[r2SCAN+rVV10] Ir(111) surface with a 1/4 ML (2×2) oxygen overlayer in fcc hollow sites, surface Ir atom (bonded to O and 9 Ir, and to S of the adsorbate; 1.1 Å below the adsorbate-free surface's top heavy atom; one of 3 alike) beside reacted COS (split into CO (on Ir) and S (on Ir)), coverage 0.98 per nm² (remark: other products may be lower): bond length d(Ir-O) = 2.06 Å, length of the shortest iridium–iridium bond = 2.68 Å, maximum Ir–Ir bond length = 2.82 Å, iridium–sulfur bond distance to the adsorbate = 2.30 Å